Zr$_{2}$GeSiO$_{8}$ in Imm2, orthorhombic
functional: GGA-PBE
remark: doubtful: it includes the strain energy of another functional's geometry
ΔE$_{f}$: -2.6 eV per atom

HfTiC$_{2}$ in R$\bar{3}$m, rhombohedral, niobium dopant on a hafnium site, 25% Nb doping
functional: GGA-PBEsol
density of states within about 0.4 eV of the Fermi energy: 0.196 states/eV per atom